Computed values

monoclinic CoNi3Ge4(001) surface in Pm; RPBE; RPBE ΔE_ads(*H): -0.07 eV; RPBE ΔE_ads(*S): -0.79 eV; DFT-RPBE ΔΔE_ads(H − S): 0.71 eV
rhombohedral Zr2CO(0001) surface in R-3m, slab: large; RPBE; RPBE ΔE_ads(*H): -0.92 eV